First-principles data

## niobium platinum carbide (Nb6PtC4) [Cmcm, #63]
DFT-r2SCAN results
electrons per atom (filled shells, Nb 4d): 4.0
band centre from the Fermi level (filled shells, Nb 4d): -3.68 eV
electrons per atom (filled shells, Pt 5d): 8.8
band centre from the Fermi level (filled shells, Pt 5d): -4.29 eV
electrons per atom (filled shells, C 2p): 3.2
band centre from the Fermi level (filled shells, C 2p): -4.50 eV